- V3ZnC [Cmcm]: DFT-r2SCAN formation enthalpy -0.33 eV/atom
- Na4TlRh3O8 [R-3m]: DFT-r2SCAN formation enthalpy -1.29 eV/atom
- Y3Sc2Al3 [Immm]: DFT-r2SCAN formation enthalpy -0.35 eV/atom
- P4O7S [P-1]: r2SCAN+rVV10 formation enthalpy -1.72 eV/atom
- KSc2InS4 [P-6m2]: DFT-r2SCAN formation enthalpy -1.77 eV/atom
- Ba2AlSnSe5 [Cmc21]: r2SCAN+rVV10 formation enthalpy -1.49 eV/atom
- K2MgVBr6 [P21/c]: r2SCAN+U+rVV10 formation enthalpy -1.65 eV/atom
- Ca2Pt2Al3Sn [Cm]: DFT-r2SCAN formation enthalpy -0.91 eV/atom
- ScAuGe [P-6m2]: DFT-r2SCAN formation enthalpy -0.77 eV/atom
- Tl2Pt(IO3)6 [R-3]: DFT-r2SCAN formation enthalpy -0.42 eV/atom
- RbV2SbO8 [Pnma]: DFT-r2SCAN formation enthalpy -2.26 eV/atom
- Ba4SrAl5Sn [P-6m2]: DFT-r2SCAN formation enthalpy -0.45 eV/atom